Formula  Space group  Case  Theory  Remark  Isotropic part of the ²⁹Si hyperfine tensor [MHz]  Anisotropic ²⁹Si hyperfine constant b (A∥ = a + 2b) [MHz]
diamond cubic Si  Fd-3m  interstitial Y, charge +2, spin 1/2, about C3v symmetry, nucleus: Si with 4 Si at 2.34 to 2.36 Å, 4.58 Å from the atom with the most spin, mean of 3 alike  r2SCAN on HSE06 geometries  rough, as it's sensitive to the k-mesh; the isotropic part lacks core polarization  -11.2  -0.31
alpha-quartz silica  #154  Al substituting for Si (Al_Si), charge 0, spin 1/2, about C1 symmetry, nucleus: Si with 4 O at 1.60 to 1.62 Å, 3.56 Å from the atom with the most spin  PBEsol on HSE06 geometries  HSE06, which gave the structure, may spread the hole too far; the isotropic part lacks core polarization  2.83  -0.33